First-principles data

We ran GGA-PBEsol on Cd substituting for Ga (site 3 of 4) in Ga7AsSb6 (Imm2) (1 in 14) and found that its theoretical gap between the highest occupied and lowest unoccupied levels is 0.000 eV.
When a neutral missing As atom (site 2 of 6) in AlGaAs2 (P3m1) (36-atom supercell) is calculated with GGA-PBEsol, the theoretical gap between the highest occupied and lowest unoccupied levels is 0.000 eV.
When In4HgAs4Se (R3m) is calculated with r²SCAN+SOC, the theoretical gap between the highest occupied and lowest unoccupied levels is 0.000 eV.
When a neutral native In interstitial in In3P2As (Pm) (24-atom supercell) is calculated with WC, the theoretical gap between the highest occupied and lowest unoccupied levels is 0.000 eV.